Computed values

We ran r2SCAN on r2SCAN+rVV10 geometries on a free-standing (011) slab of polar orthorhombic (Pca21) ZrO2 with 8 cation layers (P_s along c, 1 × (NH2⁻ on the + face, H⁺ on the − face) adsorbed per cell of area 38 Å²) (remark: not checked against measurements; sensitive to the arrangement of H) and found that its vacuum level at the polarization's positive face minus that at its negative face is 0.85 eV. We ran LDA on r2SCAN+rVV10 geometries on a free-standing (101) slab of polar orthorhombic (Pca21) Hf0.5Zr0.5O2 with 4 cation layers (P ∥ c, alternating Hf/Zr planes, 3 H2O(ads) per face and 1 H⁺ moved (P+ face → P− face) per 37 Å²) (remark: not checked against measurements; sensitive to the arrangement of H) and found that its vacuum level at the polarization's positive face minus that at its negative face is 0.96 eV. When a free-standing (101) slab of polar orthorhombic (Pca21) HfO2 with 6 cation layers (c as the polar axis, uptake of 3 H2O per surface plus transfer of 1 H⁺ from the positive to the negative surface, cell area 36 Å²) is calculated with PBEsol on r2SCAN+rVV10 geometries (remark: not checked against measurements; sensitive to the arrangement of H), the vacuum level at the polarization's positive face minus that at its negative face is -0.21 eV.